crystal, space group, method, E_f [eV per atom]
VNbN2, P3m1, DFT-LDA, -1.33